Q: What does r2SCAN give for the Σ19 (116)[1-10] symmetric tilt grain boundary in bcc V?
A: The nearest-neighbor V-V distance (shortest) is 2.21 Å.